Calculated properties

## MoO2(SeO3) (P21/c)
r2SCAN+rVV10 results
mass density: 4.00 g/cm3
cohesive energy: 4.77 eV/atom

## Gd2SnO5 (R-3m)
r2SCAN+rVV10 results
mass density: 8.30 g/cm3
energy relative to the most stable decomposition products: 222 meV atom⁻¹
cohesive energy: 6.22 eV/atom

## Au2WSiTe5 (P-1)
r2SCAN+rVV10 results
atomic volume: 28.1 Å^3/atom

## K3CaY3Te7 (R3m)
r2SCAN+rVV10 results
mass density: 4.48 g/cm3
cohesive energy: 4.20 eV/atom

## NiIn2Sb3 (P2)
r2SCAN+rVV10 results
atomic volume: 28.6 Å^3/atom

## LaBiO2 (R-3m)
r2SCAN+rVV10 results
formation enthalpy: -2.48 eV/atom

## Lu3O4 (C2/m)
r2SCAN+rVV10 results
atomic volume: 13.8 Å^3/atom

## Y2Zn2TaN5 (Cmc21), without spin polarization
DFT-r2SCAN results
formation enthalpy: -1.14 eV/atom